Simulation summary

Q: What does r2SCAN on r2SCAN+rVV10 geometries give for a surface Zn atom (bonded to 3 O, and to O of the adsorbate; 1.1 Å below the adsorbate-free surface's top heavy atom; one of 2 alike) beside the adsorbed product of the step OH* + AcOH → OAc* + H2O on (0001) face of wurtzite-structure ZnO after hydroxylation, carrying 5.6 OH bridges per nm² (coverage 0.92 per nm²) (remark: the slab has an unscreened polarization field; the product may have lower forms)?
A: The Bader charge on Zn in the ground state is 1.33 e, the Q_Bader of Zn (final state, incl. core-hole charge) is 1.92 e and the CLS_max − CLS_min for Zn 2p3/2 over like atoms (initial state) is 0.08 eV.